Simulation summary

[PBEsol on r2SCAN geometries] tungsten semicarbide (P-31m, trigonal), dissolved Rh, rich limits set by the pure elements or spontaneous vacancies, ignoring other compounds (remark: the same calculation in r2SCAN missed its lab check): Q (V_W mechanism, equilibrium, W-rich, from the most stable site) = 4.51 eV, equilibrium activation energy Q for diffusion via W vacancies in the C-rich limit, measured from its lowest-energy site = 4.41 eV
[RPBE on r2SCAN geometries] tungsten carbide (P-6m2, hexagonal), dissolved Os, rich limits set by the pure elements or spontaneous vacancies, ignoring other compounds (remark: the same calculation in r2SCAN missed its lab check): Q (V_W mechanism, equilibrium, W-rich, from the most stable site) = 9.85 eV, equilibrium activation energy Q for diffusion via W vacancies in the C-rich limit, measured from its lowest-energy site = 9.45 eV